Within SevenNet-0 (machine-learned potential), Ta2O5 in Cmmm (+4.5% uniaxial strain along [100], other dimensions held) is found to have an E_strain of 27.59 meV atom⁻¹ and a σ (uniaxial, tension positive) of 13.22 GPa.
Within GFN1-xTB (tight binding), ordered GaP0.5As0.5 in Pmn21, no. 31 (+2.4% uniaxial strain along [010], other dimensions held) is found to have an E_strain of 4.448 meV atom⁻¹ and a σ (uniaxial, tension positive) of 2.518 GPa.
Within PET-OMat-S (machine-learned potential), beta-NaFeO2-type MgSiN2 (-1.2% uniaxial strain along [010]) is found to have an E_strain of 1.058 meV atom⁻¹ and a σ (uniaxial, tension positive) of -2.643 GPa.
K1 Li1 Te1 in P4/nmm, no. 129 (+3% biaxial strain in the (001) plane) was studied in rev-vdW-DF2, where its E_strain equals 5.926 meV atom⁻¹ and its ⟨σ∥⟩ (tension positive) equals 1.055 GPa.
Bi1 Sb3 Se2 Te4 in R3m, no. 160 (-4.5% biaxial strain in the (0001) plane) was studied in DFT-LDA, where its E_strain equals 34.16 meV atom⁻¹ and its ⟨σ∥⟩ (tension positive) equals -4.240 GPa.
Cu1 Gd2 O4 in I4/mmm, no. 139 (-1.5% uniaxial strain along [110], other dimensions held) was studied in MACE-MPA-0 (machine-learned potential), where its E_strain equals 3.001 meV atom⁻¹ and its σ (uniaxial, tension positive) equals -4.997 GPa.
Ni1 Si2 Zr1 in Pmn21, no. 31 (+0.8% biaxial strain in the (001) plane) was studied in MACE-MPA-0 (machine-learned potential), where its E_strain equals 1.454 meV atom⁻¹ and its ⟨σ∥⟩ (tension positive) equals 2.032 GPa.
F6 Ge1 K1 Na1 in F-43m, no. 216 (-1% biaxial strain in the (001) plane) was studied in GGA-PBE, where its E_strain equals 0.917 meV atom⁻¹ and its ⟨σ∥⟩ (tension positive) equals -0.751 GPa.
Au1 Li1 S1 in Fddd, no. 70 (+3% biaxial strain in the (100) plane) was studied in PET-OMat-S+D3(BJ) (machine-learned potential), where its E_strain equals 7.175 meV atom⁻¹ and its ⟨σ∥⟩ (tension positive) equals 1.763 GPa.
Fe7Co5Ni2 in P2/m (+1% biaxial strain in the (001) plane) was studied in EAM (force field), where its E_strain equals 1.211 meV atom⁻¹ and its ⟨σ∥⟩ (tension positive) equals 1.708 GPa.
Within PET-OMat-S+D3(BJ) (machine-learned potential), cubic Si3N4 (+2.4% biaxial strain in the (001) plane, other dimensions held) is found to have an E_strain of 20.87 meV atom⁻¹ and a ⟨σ∥⟩ (tension positive) of 15.68 GPa.
SnSi2C3 in P3m1 (-2% biaxial strain in the (0001) plane) was studied in GGA-PBE, where its E_strain equals 13.71 meV atom⁻¹ and its ⟨σ∥⟩ (tension positive) equals -8.886 GPa.